First-principles data

* 3C-SiC: GGA-PBEsol (remark: doubtful: it includes the strain energy of another functional's geometry) relative energy E_rel (reference: P63mc structure) 0.55 meV per atom